Computed values

[r²SCAN] Sn3PtRu2Mg3 (space group P-62m, No. 189): nearest neighbours (Mg–Pt) = 2.63 Å, nearest neighbours (Mg–Ru) = 2.74 Å, nearest neighbours (Ru–Sn) = 2.85 Å